Simulation summary

When tetragonal Mg2NiPd3Al2 in I4mm is calculated with LAK (remark: doubtful: it includes the strain energy of another functional's geometry), the energy of mixing from MgNi2Al and MgPd2Al in the P4/mmm structure is 15.80 meV/atom.